Simulation summary

Within LDA, a neutral H interstitial (H_i) in Hf6C5 (C2/m) (33-atom cell, C-rich) (remark: doubtful: it includes the strain energy of another functional's geometry) is found to have an E_form of -1.26 eV.
A neutral C vacancy defect (VC) (next to 1 Hf and 5 Zr) in ordered Hf0.5Zr0.5C (P4/nmm) (32-atom cell, from the pure elements) was studied in PET-OMat-S (machine-learned potential), where its E_form equals 1.32 eV.
A neutral Te vacancy defect (VTe) in ordered YTe0.5Se0.5 (R-3m) (28-atom cell, from the pure elements) was studied in MACE-MPA-0 (machine-learned potential), where its E_form equals 3.42 eV.
A neutral Si-on-Sn antisite in Mg2SnSiN4 (I-4) (40-atom cell, from the pure elements) was studied in PET-OMat-S (machine-learned potential), where its E_form equals -2.78 eV.
Within r²SCAN+D3(BJ), neutral antisite Ga on the Sc sublattice (GaSc) in Sc3Al2GaN6 (R3) (24-atom cell, from the pure elements) (remark: doubtful: it includes the strain energy of another functional's geometry) is found to have an E_form of 2.46 eV.
A neutral Ge vacancy defect (VGe) (next to 4 Ge) in Ge3Si11 (R3m) (42-atom cell, Ge-rich) was studied in PBEsol, where its E_form equals 2.17 eV.
A neutral P vacancy defect (VP) in K4ZnP2 (R-3m) (28-atom cell, from the pure elements) was studied in PBE, where its E_form equals 2.57 eV.
The neutral O self-interstitial (O_i) in ordered Sn0.25Ge0.5Si0.25O2 (C2/m) (36-atom cell, from the pure elements) was studied in SCAN (remark: doubtful: it includes the strain energy of another functional's geometry), where its E_form equals 2.68 eV.
A neutral B interstitial (B_i) in fluorite-type cobalt disilicide (48-atom cell, from the pure elements) was studied in RPBE (remark: doubtful: it includes the strain energy of another functional's geometry), where its E_form equals 1.52 eV.
A neutral Cd vacancy defect (VCd) in CdCl2-type cadmium bromide (R-3m) (36-atom cell, Br-rich) was studied in PBE+D3(BJ), where its E_form equals 1.39 eV.
Within PBEsol, a neutral Cu vacancy defect (VCu) in WMoCuAl5 (P4/mmm) (32-atom cell, from the pure elements) is found to have an E_form of 1.49 eV.
Within LDA, neutral antisite Ti on the Ge sublattice (TiGe) in TiNiGe (Pnma) (24-atom cell, from the pure elements) (remark: doubtful: it includes the strain energy of another functional's geometry) is found to have an E_form of 2.83 eV.
Within MACE-MPA-0+D3(BJ) (machine-learned potential), a neutral H interstitial (H_i) in Si3CO8 (C2) (24-atom cell, from the pure elements) is found to have an E_form of 0.33 eV.
Within PET-OMat-S (machine-learned potential), neutral antisite Ta on the Pb sublattice (TaPb) in lead scandium tantalate (Amm2) (30-atom cell, from the pure elements) is found to have an E_form of 0.98 eV.
A neutral O interstitial in TaNbCo6 (P-6m2) (24-atom cell, from the pure elements) was studied in LDA (remark: doubtful: it includes the strain energy of another functional's geometry), where its E_form equals -2.15 eV.
A neutral O vacancy defect (VO) (site 1 of 3) in Ru4Pb4O13 (I-4m2) (42-atom cell, from the pure elements) was studied in SevenNet-l3i5 (machine-learned potential), where its E_form equals 2.99 eV.
A neutral Cd vacancy in MgCd2STe2 (I-4m2) (30-atom cell, from the pure elements) was studied in r2SCAN (remark: doubtful: it includes the strain energy of another functional's geometry), where its E_form equals 3.18 eV.
Within PBEsol, a neutral Si vacancy defect (VSi) in LuScSi2O7 (C2) (33-atom cell, from the pure elements) is found to have an E_form of 15.85 eV.
A neutral C vacancy defect (VC) in Ga2CO (P3m1) (36-atom cell, from the pure elements) was studied in PBEsol, where its E_form equals -0.49 eV.
Within PBE, neutral antisite Al on the Ga sublattice (AlGa) in ordered LiGa0.5Al0.5Ge (R3m) (24-atom cell, from the pure elements) is found to have an E_form of -0.07 eV.
A neutral Ga vacancy in AlGaP2 (P-4m2) (32-atom cell, from the pure elements) was studied in SevenNet-0+D3(BJ) (machine-learned potential), where its E_form equals 2.88 eV.
Within LDA, a neutral Ti vacancy defect (VTi) in ordered Hf0.25Zr0.5Ti0.25O2 (I-4) (48-atom cell, from the pure elements) is found to have an E_form of 16.21 eV.
A neutral H interstitial (H_i) in ordered AlAs0.5Sb0.5 (R3m) (28-atom cell, from the pure elements) was studied in PBEsol, where its E_form equals 0.94 eV.
A neutral Pt vacancy defect (VPt) (site 2 of 3) in Pt3S2Se4 (P3m1) (36-atom cell, from the pure elements) was studied in r2SCAN (remark: doubtful: it includes the strain energy of another functional's geometry), where its E_form equals 3.07 eV.
The neutral I self-interstitial (I_i) in rock-salt potassium iodide (32-atom cell, K-rich) was studied in PBEsol, where its E_form equals 4.94 eV.
The neutral O self-interstitial (O_i) in ordered Ge0.5Si0.5O2 (Cmmm) (24-atom cell, from the pure elements) was studied in PBE, where its E_form equals 3.89 eV.
A neutral O vacancy (4-fold site) in YAl3O6 (R3) (40-atom cell, from the pure elements) was studied in LDA, where its E_form equals 7.07 eV.
Within PBEsol, the neutral Sn self-interstitial (Sn_i) in cobalt distannide (I4/mcm) (24-atom cell, Sn-rich) is found to have an E_form of 5.47 eV.
A neutral Cu interstitial (Cu_i) in Pb3SSeTe (P3m1) (24-atom cell, from the pure elements) was studied in PBEsol, where its E_form equals 1.01 eV.
Within LDA, a neutral Fe-on-Bi antisite (site 1 of 2) in ScBi2FeO6 (R3) (30-atom cell, from the pure elements) (remark: doubtful: it includes the strain energy of another functional's geometry) is found to have an E_form of 1.62 eV.
Within PBEsol, the neutral In self-interstitial (In_i) in ordered Ga0.25In0.75N (P-43m) (32-atom cell, from the pure elements) (remark: doubtful: it includes the strain energy of another functional's geometry) is found to have an E_form of 5.21 eV.
Within PET-MAD-S 1.6 (machine-learned potential), a neutral Sb vacancy defect (VSb) (next to 3 Se and 3 Te) in a sheet of Sb2Se2Te (under +1.5% of biaxial strain in its plane, 35-atom cell, from the pure elements) is found to have an E_form of 1.17 eV.